Computed values

Crystal  Symmetry  Case  Method  Result
Sc<sub>4</sub>Sb<sub>3</sub>Se  Cmmm  ε<sub>biax</sub> = +1% in the (001) plane  r2SCAN  lattice constant a 8.288 Å; b lattice parameter 11.70 Å; lattice parameter c 4.063 Å; density 5.263 g cm⁻³; ⟨d<sub>NN</sub>⟩ 2.890 Å; minimum first-shell coordination distance d<sub>min</sub> of Se 2.868 Å
Zr<sub>2</sub>TiS<sub>3</sub>Se<sub>3</sub>  R3  +1% [11-20] uniaxial strain  HSE06+D3  lattice constant a 6.304 Å; lattice parameter c 18.31 Å; density 4.429 g cm⁻³; ⟨d<sub>NN</sub>⟩ 2.504 Å; minimum first-shell coordination distance d<sub>min</sub> of S 2.447 Å; first-shell S bond distance (max.) 2.543 Å
TaNb<sub>2</sub>PO<sub>10</sub>  Cm  pressurized to 8 GPa  PBEsol  lattice constant a 7.680 Å; b lattice parameter 6.852 Å; lattice parameter c 7.091 Å; density 5.889 g cm⁻³; ⟨d<sub>NN</sub>⟩ 1.766 Å; mean bond length between the P site and its 6 nearest neighbours 1.798 Å
BaBiF<sub>6</sub>  R-3m  pressurized to 4 GPa  r2SCAN  lattice constant a 7.479 Å; lattice parameter c 7.571 Å; density 6.252 g cm⁻³; ⟨d<sub>NN</sub>⟩ 2.202 Å; minimum first-shell coordination distance d<sub>min</sub> of Ba 2.719 Å; first-shell Ba bond distance (max.) 2.874 Å